compound; symmetry; case; experimental value; method; remark; highest optical phonon frequency at Γ [cm-1]
In2 Li1 Sb1 Te2; I-4m2, No. 119; -0.75% equibiaxial strain in (110); -; HSE; without LO-TO splitting; 321
t-hafnium(IV) oxide; -; -; HfO2 (monoclinic, P21/c): highest zone-centre phonon 774 cm⁻¹ (highest Raman-active mode, Raman spectroscopy); PET-OMAD-S (machine-learned potential); without LO-TO splitting; 654
Ti2CuGe; P4/mmm; -1% biaxial strain in the (001) plane; -; GGA-PBEsol; without LO-TO splitting; 332
Al3 In3 P5 Sb1; Cm, No. 8; -; -; PET-OMat-S (machine-learned potential); without LO-TO splitting; 415
Cu1 Nb2 O1 S5; P1, No. 1; uniaxially strained by +4.5% along [010]; -; GGA-PBEsol; without LO-TO splitting; 662
I3 Rb2 Tl1; Immm, No. 71; -; -; r²SCAN; without LO-TO splitting; 88
Heusler LiPd2Si; -; -; -; r²SCAN; without LO-TO splitting; 429
ordered SrHgP0.5As0.5; P-6m2, No. 187; -; -; r²SCAN; without LO-TO splitting; 146
Mg1 S4 Sc2; R3m, No. 160; -; -; GGA-PBEsol; without LO-TO splitting; 419
C1 Si1 Ti2; P4/mmm, No. 123; -; -; LDA; without LO-TO splitting; 561
Br6 In2 Pb1; R3, No. 146; -; -; r2SCAN+D3(BJ); without LO-TO splitting; 228
titanium (Ti); P6/mmm, No. 191; uniaxially strained by -2.4% along [1-100]; -; r²SCAN; without LO-TO splitting; 237
PdPt2Al3; P4/mmm; -; -; HSE; without LO-TO splitting; 322
ZnTiF6; Fm-3m; -; -; HSE; without LO-TO splitting; 687
CaInSeS; R3m; on the lattice of CaYSeS; -; GGA-PBEsol; without LO-TO splitting; 242
Se1 Te2; R3m, No. 160; -2.4% equibiaxial strain in (0001); -; r2SCAN+D3(BJ); without LO-TO splitting; 216
Al1 Cu6 Mg1; Fm-3m, No. 225; using the Pt6MgAl cell parameters; -; EAM (force field); without LO-TO splitting; 328
KZrF5; Immm; -; -; LDA; without LO-TO splitting; 620
Sn2Ge3S2Te3; Cm; -; -; r²SCAN; without LO-TO splitting; 254
La2PtGa; P4/mmm; -; -; GGA-PBEsol; without LO-TO splitting; 119
ordered BaZr0.5Ti0.5Se3; Fm-3m, No. 225; -; -; GGA-PBEsol; without LO-TO splitting; 271
ordered Si0.375Ge0.625; Amm2, No. 38; -; -; PET-OMat-S (machine-learned potential); without LO-TO splitting; 446
Cu1 Ir1 V1 W1; Pmmm, No. 47; -; -; PET-OMat-S (machine-learned potential); without LO-TO splitting; 264
Ta1 Te4 Tl3; I-43m, No. 217; -; -; GGA-PBEsol; without LO-TO splitting; 219
Hf1 Pd2; I4/mmm, No. 139; -; -; MACE-MPA-0 (machine-learned potential); without LO-TO splitting; 181
Au1 I4 Rb5; I4/mmm, No. 139; using the Cs5AuI4 cell parameters; -; r2SCAN+D3(BJ); without LO-TO splitting; 78
In1 Mo2 Sn3; Fmm2, No. 42; -; -; GGA-PBEsol; without LO-TO splitting; 225
ordered CdSn0.5Si0.5Sb2; I-42m, No. 121; -; -; r²SCAN; without LO-TO splitting; 335
Bi1 Ca3 Cd6 Sb2; C2/m, No. 12; -; -; GGA-PBEsol; without LO-TO splitting; 211
Cd1 Sr4; Pm-3m, No. 221; -; -; r²SCAN; without LO-TO splitting; 143
CsKS; P4/nmm; -; -; PET-OMAD-S+D3(BJ) (machine-learned potential); without LO-TO splitting; 198
Cl2 F2 La2 Se1; R-3m, No. 166; uniaxially strained by +2.4% along [1-100]; -; r2SCAN+D3(BJ); without LO-TO splitting; 319